Simulation summary

Within r2SCAN+U shifted to the HSE06 gap, AgCuFe2O4 in P-6m2, #187 is found to have a refractive index at long wavelengths of 2.53, an electronic permittivity of 6.40, a refractive index at 589 nm of 3.12, a birefringence at long wavelengths of 0.098, a birefringence at 589 nm of 0.244 and an onset of direct absorption at 1 per μm of 2.01 eV.
Ba2CePuO6 in P21/c, #14 was studied in r2SCAN shifted to the HSE06 gap, where its refractive index at long wavelengths equals 2.06, its electronic permittivity equals 4.26, its refractive index at 589 nm equals 2.13, its birefringence at long wavelengths equals 0.039, its birefringence at 589 nm equals 0.047 and its Abbe number equals 18.
Within r2SCAN+rVV10 shifted to the HSE06 gap, Tl2GeO3 in Cmc21, #36 is found to have a refractive index at long wavelengths of 2.27, an electronic permittivity of 5.14, a refractive index at 589 nm of 2.39, a birefringence at long wavelengths of 0.032, a birefringence at 589 nm of 0.037 and a Abbe number of 13.
Within r2SCAN+rVV10 shifted to the HSE06 gap, cattiite (Mg3(PO4)2·22H2O) is found to have a refractive index at long wavelengths of 1.47, an electronic permittivity of 2.16, a refractive index at 589 nm of 1.48, a birefringence at long wavelengths of 0.017, a birefringence at 589 nm of 0.017 and a Abbe number of 86. As measured, it has a refractive index of 1.461 (at 589 nm, least principal value).
Within r2SCAN shifted to the HSE06 gap, PbSb2O6-type SrSb2O6 is found to have a refractive index at long wavelengths of 1.79, an electronic permittivity of 3.19, a refractive index at 589 nm of 1.81, a birefringence at long wavelengths of 0.049, a birefringence at 589 nm of 0.052 and a Abbe number of 46.
Within r2SCAN shifted to the HSE06 gap, Rb2Tl4O7 in P-31m, #162 is found to have a refractive index at long wavelengths of 2.30, an electronic permittivity of 5.27, a refractive index at 589 nm of 2.46, a birefringence at long wavelengths of 0.084, a birefringence at 589 nm of 0.174 and an onset of direct absorption at 1 per μm of 1.40 eV.
Within r2SCAN shifted to the HSE06 gap, Na2BaCuF8 in P-1, #2 is found to have a refractive index at long wavelengths of 1.58, an electronic permittivity of 2.50, a refractive index at 589 nm of 1.61, a birefringence at long wavelengths of 0.143, a birefringence at 589 nm of 0.168 and a Abbe number of 23.
Within r2SCAN+rVV10 shifted to the HSE06 gap, C28H29ClCuN3O4 in P1, #1 is found to have a refractive index at long wavelengths of 1.76, an electronic permittivity of 3.08, a refractive index at 589 nm of 1.80, a birefringence at long wavelengths of 0.138, a birefringence at 589 nm of 0.155 and a Abbe number of 24.
Within r2SCAN+U shifted to the HSE06 gap, Ba3CoTa2O9 in P-3m1 is found to have a refractive index at long wavelengths of 2.10, an electronic permittivity of 4.40, a refractive index at 589 nm of 2.15, a birefringence at long wavelengths of 0.015, a birefringence at 589 nm of 0.016 and a Abbe number of 31.
Within r2SCAN+rVV10 shifted to the HSE06 gap, CsAgSe4 in P212121, #19 is found to have a refractive index at long wavelengths of 2.57, an electronic permittivity of 6.61, a refractive index at 589 nm of 3.18, a birefringence at long wavelengths of 0.381, a birefringence at 589 nm of 0.595 and an onset of direct absorption at 1 per μm of 2.12 eV.
Within r2SCAN shifted to the HSE06 gap, Ba2Cu2O5 in Pna21, #33 is found to have a refractive index at long wavelengths of 2.17, an electronic permittivity of 4.71, a refractive index at 589 nm of 2.38, a birefringence at long wavelengths of 0.415, a birefringence at 589 nm of 0.612 and an onset of direct absorption at 1 per μm of 2.71 eV.
Within r2SCAN shifted to the HSE06 gap+SOC, Na2PbBr4 in Cmmm is found to have a refractive index at long wavelengths of 1.97, an electronic permittivity of 3.88, a refractive index at 589 nm of 2.06, a birefringence at long wavelengths of 0.022, a birefringence at 589 nm of 0.028 and a Abbe number of 14.
CsRbSiTeSe2 in C2/m, #12 was studied in r2SCAN+rVV10 shifted to the HSE06 gap, where its refractive index at long wavelengths equals 2.08, its electronic permittivity equals 4.34, its refractive index at 589 nm equals 2.19, its birefringence at long wavelengths equals 0.192, its birefringence at 589 nm equals 0.257 and its onset of direct absorption at 1 per μm equals 2.98 eV.
Hg2NiTeO6 in R-3, #148 was studied in r2SCAN+U shifted to the HSE06 gap, where its refractive index at long wavelengths equals 2.23, its electronic permittivity equals 4.95, its refractive index at 589 nm equals 2.33, its birefringence at long wavelengths equals 0.098, its birefringence at 589 nm equals 0.117 and its onset of direct absorption at 1 per μm equals 2.92 eV.
Within r2SCAN+rVV10 shifted to the HSE06 gap, Rb3NdBi2Se6 in C2/m, #12 is found to have a refractive index at long wavelengths of 2.69, an electronic permittivity of 7.22, a refractive index at 589 nm of 3.02, a birefringence at long wavelengths of 0.241, a birefringence at 589 nm of 0.385 and an onset of direct absorption at 1 per μm of 2.94 eV.
Within r2SCAN+rVV10 shifted to the HSE06 gap, C22H30N12O8Zn in P-1, #2 is found to have a refractive index at long wavelengths of 1.74, an electronic permittivity of 3.01, a refractive index at 589 nm of 1.77, a birefringence at long wavelengths of 0.295, a birefringence at 589 nm of 0.320 and a Abbe number of 26.
Within r2SCAN shifted to the HSE06 gap+SOC, BaSrHgSb2 in Cmc21, #36 is found to have a refractive index at long wavelengths of 3.58, an electronic permittivity of 12.8, a refractive index at 589 nm of 4.37, a birefringence at long wavelengths of 0.220, a birefringence at 589 nm of 0.193 and an onset of direct absorption at 1 per μm of 0.61 eV.
NaRa3RuO6 in R-3c, #167 was studied in r2SCAN shifted to the HSE06 gap, where its refractive index at long wavelengths equals 2.14, its electronic permittivity equals 4.58, its refractive index at 589 nm equals 2.25, its birefringence at long wavelengths equals 0.001, its birefringence at 589 nm equals 0.001 and its Abbe number equals 9.9.
PdS2O7 in P21/c, #14 was studied in r2SCAN shifted to the HSE06 gap, where its refractive index at long wavelengths equals 1.79, its electronic permittivity equals 3.20, its refractive index at 589 nm equals 1.84, its birefringence at long wavelengths equals 0.156, its birefringence at 589 nm equals 0.191 and its Abbe number equals 17.
K3PuP2S8 in P21/c, #14 was studied in r2SCAN+rVV10 shifted to the HSE06 gap, where its refractive index at long wavelengths equals 2.02, its electronic permittivity equals 4.08, its refractive index at 589 nm equals 2.08, its birefringence at long wavelengths equals 0.047, its birefringence at 589 nm equals 0.072 and its Abbe number equals 19.
Within r2SCAN+rVV10 shifted to the HSE06 gap, Rb2LiRhBr6 in P-3m1, #164 is found to have a refractive index at long wavelengths of 1.95, an electronic permittivity of 3.81, a refractive index at 589 nm of 2.04, a birefringence at long wavelengths of 0.020, a birefringence at 589 nm of 0.032 and a Abbe number of 13.
Within r2SCAN shifted to the HSE06 gap, NaInP2S7 in C2, #5 is found to have a refractive index at long wavelengths of 2.18, an electronic permittivity of 4.76, a refractive index at 589 nm of 2.29, a birefringence at long wavelengths of 0.096, a birefringence at 589 nm of 0.132 and a Abbe number of 14.
K2Co3F8 in C2/m was studied in r2SCAN+U shifted to the HSE06 gap, where its refractive index at long wavelengths equals 1.44, its electronic permittivity equals 2.07, its refractive index at 589 nm equals 1.45, its birefringence at long wavelengths equals 0.016, its birefringence at 589 nm equals 0.017 and its Abbe number equals 75.
Within r2SCAN+rVV10 shifted to the HSE06 gap, ordered Cs1.5Rb0.5RhO3 in C2/m, #12 is found to have a refractive index at long wavelengths of 1.88, an electronic permittivity of 3.54, a refractive index at 589 nm of 2.09, a birefringence at long wavelengths of 0.342, a birefringence at 589 nm of 1.195 and an onset of direct absorption at 1 per μm of 2.04 eV.
Within r2SCAN shifted to the HSE06 gap, K2(H6TeO6)(NO3)2·2H2O in P21/c, #14 is found to have a refractive index at long wavelengths of 1.55, an electronic permittivity of 2.39, a refractive index at 589 nm of 1.56, a birefringence at long wavelengths of 0.157, a birefringence at 589 nm of 0.167 and a Abbe number of 51.
Within r2SCAN+rVV10 shifted to the HSE06 gap, C4H12Cl2CoN20 in P4nc, #104 is found to have a refractive index at long wavelengths of 1.72, an electronic permittivity of 2.97, a refractive index at 589 nm of 1.74, a birefringence at long wavelengths of 0.059, a birefringence at 589 nm of 0.062 and a Abbe number of 48.
CoGaSe3 in Pnma was studied in r2SCAN shifted to the HSE06 gap, where its refractive index at long wavelengths equals 3.09, its electronic permittivity equals 9.52, its refractive index at 589 nm equals 4.01, its birefringence at long wavelengths equals 0.238, its birefringence at 589 nm equals 0.602 and its onset of direct absorption at 1 per μm equals 1.74 eV.
Tl2Ce2US6 in C2/m, #12 was studied in r2SCAN+rVV10 shifted to the HSE06 gap, where its refractive index at long wavelengths equals 2.25, its electronic permittivity equals 5.08, its refractive index at 589 nm equals 2.36, its birefringence at long wavelengths equals 0.112, its birefringence at 589 nm equals 0.191 and its onset of direct absorption at 1 per μm equals 2.52 eV.
Cs2Cd3Te4 in Ibam, #72 was studied in r2SCAN+rVV10 shifted to the HSE06 gap, where its refractive index at long wavelengths equals 2.44, its electronic permittivity equals 5.97, its refractive index at 589 nm equals 2.68, its birefringence at long wavelengths equals 0.013, its birefringence at 589 nm equals 0.006 and its onset of direct absorption at 1 per μm equals 2.61 eV.
Li6Np2O7 in P-1 was studied in r2SCAN shifted to the HSE06 gap, where its refractive index at long wavelengths equals 1.82, its electronic permittivity equals 3.33, its refractive index at 589 nm equals 1.86, its birefringence at long wavelengths equals 0.143, its birefringence at 589 nm equals 0.171 and its Abbe number equals 25.
Cs3MnO3 in P-1, #2 was studied in r2SCAN shifted to the HSE06 gap, where its refractive index at long wavelengths equals 1.86, its electronic permittivity equals 3.47, its refractive index at 589 nm equals 1.92, its birefringence at long wavelengths equals 0.115, its birefringence at 589 nm equals 0.137 and its Abbe number equals 21.
Within r2SCAN+rVV10 shifted to the HSE06 gap, CuAlTe2 in Pm, #6 is found to have a refractive index at long wavelengths of 2.82, an electronic permittivity of 7.95, a refractive index at 589 nm of 3.10, a birefringence at long wavelengths of 0.111, a birefringence at 589 nm of 0.140 and an onset of direct absorption at 1 per μm of 2.28 eV. When CuAlTe2 (chalcopyrite, I-42d) is measured, the refractive index is 3.3.